(101) surface of α-cristobalite SiO2 with a single-silanol density of 4.9 nm⁻², C atom (in a molecule with no bond to the surface; bonded to 3 H and O; one of 3 alike) of intact adsorbed Si(nPr)(OMe)3, coverage 0.61 per nm² | PBEsol ΔSCF on r2SCAN+rVV10 geometries (remark: its lab check passed, but had no case like this) | C 1s binding energy (referenced to the vacuum level of the adsorbate-free surface, calibrated to one measured line): 292.33 eV
clean GaN(10-10), C atom (bonded to 3 H and In; C-In 2.17 Å) of intact adsorbed InMe3, coverage 1.01 per nm² | HSE06 ΔSCF on r2SCAN+rVV10 geometries (remark: its lab check passed, but had no case like this; at best metastable, as a reacted form is lower) | C 1s binding energy (referenced to the vacuum level of the adsorbate-free surface, calibrated to one measured line): 288.26 eV
pristine Rh(111), C atom (bonded to 3 C, and to Rh of the surface) of intact adsorbed Pt(MeCp)Me3, coverage 1.01 per nm² | PBEsol ΔSCF on r2SCAN+rVV10 geometries (remark: its lab check passed, but had no case like this; partly dissociated, with a bond stretched by over 18%) | C 1s binding energy (referenced to the Fermi level, calibrated to one measured line): 283.81 eV
beta-Si3N4 (0001) (clean surface), C atom (in C2H5Ga; bonded to 3 H and C) of reacted GaEt3 (split into C2H5Ga (on N) and 2 × C2H5 (on Si)), coverage 0.67 per nm² | HSE06 ΔSCF on r2SCAN+rVV10 geometries (remark: its lab check passed, but had no case like this; the surface is metastable, as it has a lower form; other products may be lower) | C 1s binding energy (referenced to the vacuum level of the adsorbate-free surface, calibrated to one measured line): 291.33 eV
hydroxylated (-111) surface of monoclinic HfO2 (2.3 terminal OH/nm², 2.3 bridging OH/nm², 2.3 H2O/nm²), C atom (in C12H33HfN4; bonded to 3 H and C; one of 4 alike) of reacted Hf(NEtMe)4 (turned into C12H33HfN4 (with H from the slab, on Hf and O)), coverage 0.76 per nm² | r2SCAN ΔSCF on r2SCAN+rVV10 geometries (remark: its lab check passed, but had no case like this; other products may be lower) | C 1s binding energy (referenced to the vacuum level of the adsorbate-free surface, calibrated to one measured line): 289.74 eV
hydroxylated monoclinic ZrO2(-111) surface (4.5 bridging OH/nm²), C atom (bonded to 2 H, N and C) of intact adsorbed (3-aminopropyl)triethoxysilane, coverage 0.75 per nm² | r2SCAN ΔSCF on r2SCAN+rVV10 geometries (remark: its lab check passed, but had no case like this; a bond of the surface opens) | C 1s binding energy (referenced to the vacuum level of the adsorbate-free surface, calibrated to one measured line): 290.58 eV
bare h-La2O3(0001), C atom (bonded to 2 O and C, and to O and La of the surface) of intact adsorbed acetic acid, coverage 0.83 per nm² | HSE06 ΔSCF on r2SCAN+rVV10 geometries (remark: its lab check passed, but had no case like this; at best metastable, as a reacted form is lower; a little less sure, as it converged slowly) | C 1s binding energy (referenced to the vacuum level of the adsorbate-free surface, calibrated to one measured line): 293.32 eV
clean TiN(100), C atom (in CO; bonded to O, and to Ti of the surface) of the adsorbed product of the step CoCp(CO)2 → Co(C5H5)(CO)* + CO*, coverage 0.86 per nm² | r2SCAN ΔSCF on r2SCAN+rVV10 geometries (remark: its lab check passed, but had no case like this; the product may have lower forms) | C 1s binding energy (referenced to the Fermi level, calibrated to one measured line): 285.91 eV
clean RuAl(110), C atom (bonded to H and 2 C, and to Ru of the surface; one of 3 alike) of intact adsorbed CoCp2, coverage 1.00 per nm² | RPBE ΔSCF on r2SCAN+rVV10 geometries (remark: its lab check passed, but had no case like this; partly dissociated, with a bond stretched by over 18%; may be in another magnetic state; at best metastable, as a reacted form is lower) | C 1s binding energy (referenced to the Fermi level, calibrated to one measured line): 283.96 eV
germanium (100) surface (2×1) whose dimers each carry one hydrogen atom and one SH group, with all the groups on the same side of the row, C atom (in C2H5Zn; bonded to 2 H, C and Zn) of the adsorbed product of the step S-H* + ZnEt2 → S-ZnEt* + C2H6, coverage 0.78 per nm² | PBEsol ΔSCF on r2SCAN+rVV10 geometries (remark: its lab check passed, but had no case like this; the product may have lower forms) | C 1s binding energy (referenced to the vacuum level of the adsorbate-free surface, calibrated to one measured line): 288.54 eV
bare Pt(111), C atom (in C5H5Co; bonded to H, 2 C and Co; one of 5 alike) of the adsorbed product of the step Co(C5H5)(CO)* → Co(C5H5)* + CO* (earlier: CoCp(CO)2 dissociates at its bond to CO), coverage 0.94 per nm² | PBEsol ΔSCF on r2SCAN+rVV10 geometries (remark: its lab check passed, but had no case like this; the program warned about the relaxation's electronic state; the product may have lower forms) | C 1s binding energy (referenced to the Fermi level, calibrated to one measured line): 283.98 eV
pristine Cu(111), C atom (bonded to 2 H, N and C) of intact adsorbed (3-aminopropyl)triethoxysilane, coverage 0.67 per nm² | PBEsol ΔSCF on r2SCAN+rVV10 geometries (remark: its lab check passed, but had no case like this) | C 1s binding energy (referenced to the Fermi level, calibrated to one measured line): 285.74 eV